BiIn2Se4 (space group P4/nnc)
functional: r2SCAN+rVV10
bulk modulus: 22 GPa

NaZnInCl4 (space group P2_1/m)
functional: HSE
calculated band gap: 4.40 eV

CsAsS (space group C2/m)
functional: r2SCAN+rVV10 shifted to the HSE06 gap
refractive index at long wavelengths: 2.52
electronic permittivity: 6.33
refractive index at 589 nm: 2.31
birefringence at long wavelengths: 0.618
birefringence at 589 nm: 0.496
onset of direct absorption at 1 per μm: 1.22 eV

ThH2S (space group Pmmn)
functional: r²SCAN
electrons per atom (filled shells, Th 6d): 2.3
electrons per atom (filled shells, Th 5f): 0.6
band centre from the valence band top (filled shells, Th 5f): -1.84 eV
electrons per atom (filled shells, H 1s): 1.1
band centre from the valence band top (filled shells, H 1s): -2.98 eV
electrons per atom (filled shells, S 3p): 4.5

K3NdAs2S8 (space group C2/c)
functional: r2SCAN+rVV10
remark: 4f levels left out
gap slope with pressure: -59.5 meV/GPa
calculated gap slope with log volume: 1.05 eV
calculated least direct gap slope with log volume: 1.06 eV
hydrostatic bulk modulus: 17.6 GPa

SrMgAu2 (space group Pnma)
functional: r²SCAN
unscreened plasma energy of free electrons: 3.65 eV
least unscreened plasma energy over polarisations: 3.14 eV
lowest plasmon: 8.29 eV
plasmonic quality −ε1/ε2 at 633 nm: 0.91
sunlight absorbed by an opaque piece: 33 %
daylight through a 10 nm film: 40 %

Cs3CaF7 (space group Cm)
functional: r²SCAN
energy of formation: -2.73 eV per atom

CdGaSbSe (space group R3m)
functional: r2SCAN+rVV10
bulk over shear modulus: 2.23
longitudinal sound speed: 3.94 km/s
transverse sound speed: 2.09 km/s
mean sound speed: 2.33 km/s
Debye temperature: 228 K
minimum lattice thermal conductivity: 0.49 W/(m K)